PBE0-D3(BJ)//ωB97X-D3(BJ) gives Cl atom elimination from Si3Cl8 upon gas-phase electron capture to leave the SiCl3SiCl2SiCl2⁻ anion (parent molecule: octachlorotrisilane) (remark: not checked against measurements) a 0 K thermochemical threshold energy of 1.33 eV. ωB97M-V//ωB97X-D3(BJ) gives the gas-phase ion-pair formation e⁻ + IrBr(CO)3 → Ir(CO)3⁺ + Br⁻ + e⁻ (remark: not checked against measurements) a 0 K thermochemical threshold energy of 7.79 eV. ωB97M-V//ωB97X-D3(BJ) gives the gas-phase dissociative ionization e⁻ + Ga(iPr)2 → Ga(iPr) + iPr⁺ + 2 e⁻ (remark: not checked against measurements) a 0 K thermochemical threshold energy of 8.27 eV. ωB97M-V//ωB97X-D3(BJ) predicts that electron-impact ion-pair formation from gas-phase InH(NH2)2 yielding InH(NH2)⁺ and NH2⁻ (remark: not checked against measurements; a structure keeps a stray imaginary mode) has a 0 K thermochemical threshold energy of 9.12 eV.